We ran PBEsol+SOC on a neutral vacant yttrium site (next to 2 N and 4 O) in Y3NO3 (R-3m) (28-atom cell) (remark: doubtful: the moment doesn't fit the electron count, so bands are partly filled on this k-mesh) and found that its total magnetization of the cell is 2.467 Bohr magnetons, its highest spin magnetic moment among all atomic sites is 0.668 Bohr magnetons and its magnitude of the largest atomic orbital magnetic moment is 0.004 Bohr magnetons.

When ZrTa4C3 (P63/mmc) is calculated with MN12-SX, the DOS near EF (about ±0.4 eV) is 0.338 states/eV per atom.

We ran vdW-DF2 on a neutral vacant gold site in LaAuBi (P63/mmc) (36-atom cell) and found that its calculated gap between the highest occupied and lowest unoccupied levels is 0.000 eV.

When an In3AlN3P(11-20) slab (P3m1) (5.3 Å film) is calculated with hybrid DFT (HSE06), the conduction band minimum below the vacuum level is 4.2 eV.

When a WTi3Mo2C6(1 1 0) slab (C2/m) (8.6 Å film) is calculated with DFT (r2SCAN), the E_surf is 2.3 J/m².

We ran DFT (r2SCAN) on a neutral native gold interstitial in Sr3Au4Al2 (C2/m) (27-atom cell, from the pure elements) and found that its formation energy E_f is 0.3 eV.

When a neutral vacant magnesium site (site 1 of 2) in MgZnO2 (Pmc21) (32-atom cell, from the pure elements) is calculated with DFT (r2SCAN), the formation energy E_f is 8.8 eV.

When a (10-10)-oriented film of La3CoAl3Si2 (about 12 Å thick (on the ordered crystal's own axes), with Lu for the outermost La) is calculated with rMS-RPBEl, the vacuum work function is 3.4 eV.

We ran DFT (r2SCAN) on a neutral vacant barium site in Ba2IrO4 (P4/mmm) (28-atom cell) (remark: not the ground state; doubtful) and found that its total magnetization of the cell is 10 Bohr magnetons and its highest spin magnetic moment among all atomic sites is 1.075 Bohr magnetons.

When Ni3CuAl6 (P3m1) is calculated with hybrid DFT (HSE06), the formation energy from the elements is -0.6 eV/atom.

When Nb3Ru7Ir2 (P-4m2) is calculated with DFT (r2SCAN), the DOS near EF (about ±0.4 eV) is 0.936 states/eV per atom.

When the (001) surface of AuAl (P4/nmm) (5.3 Å film) is calculated with DFT (r2SCAN), the E_surf is 0.9 J/m².

We ran DFT (PBEsol) on HgAlGaSe2Te2 (C2) and found that its mixing energy relative to HgGa2Se2Te2 and HgAl2Se2Te2 in the C2 structure is 2.220 meV/atom.

We ran HLE16 on the (010) surface of RbAgH2Br4 (I222) (12.1 Å film) and found that its conduction band minimum below the vacuum level is 2.9 eV.

We ran DFT (r2SCAN) on a molybdenum dopant on a niobium site in Zr3NbN4 (R-3m) (1 in 4) and found that its substitution energy E_sub is 1.7 eV.

We ran r2SCAN+D3(BJ) on a scandium dopant on a molybdenum site (site 1 of 2) in TiMo2VS8 (P3m1) (1 in 6) and found that its DOS near EF (about ±0.4 eV) is 0.298 states/eV per atom, its spin polarization near the Fermi level is -6.12 %, its total magnetization of the cell is 2.874 Bohr magnetons and its highest spin magnetic moment among all atomic sites is 1.008 Bohr magnetons.